| formula | system | functional | remark | soft-mode frequency (E ∥ a) [cm^-1] | frequency of the b-polarised soft phonon [cm^-1] | soft-mode frequency along the c axis [cm^-1] | soft-mode fraction of the ionic dielectric constant along a | soft-mode fraction of the ionic dielectric constant along b | soft-mode share of the c-axis lattice permittivity |
|---|---|---|---|---|---|---|---|---|---|
| (110)-oriented SrTiO3/LaAlO3 perovskite superlattice | 1 and 1 cation planes in turn, stress-free, space group Pmma, pseudocubic axes a ≤ b | DFT-LDA | the same calculation in r2SCAN+rVV10 missed its lab check; its symmetry isn't settled; omits the quantum motion that keeps real SrTiO3 non-polar | 108 | 108 | 158 | 0.26 | 0.26 | 0.59 |